Computed values

Σ37 (743)[-111] symmetric tilt grain boundary in CsCl-type RuAl by RPBE (remark: not checked against measurements; may depend on the cell's size) → separation work 3.50 J/m2
Σ13 (510)[001] symmetric tilt grain boundary in fluorite NiSi2 by DFT (PBEsol) (remark: not checked against measurements; a lower structure may exist; the cut leaves faces that lie above the crystal's plain ones) → separation work 2.69 J/m2
Σ9 (114)[1-10] symmetric tilt grain boundary in diamond-cubic Si by DFT (r2SCAN) (remark: not checked against measurements; a lower structure may exist; may depend on the cell's size) → separation work 2.78 J/m2
Σ11 (7 7 10)/(1 1 14)[1-10] asymmetric tilt grain boundary in bcc Mo by RPBE (remark: not checked against measurements) → separation work 3.90 J/m2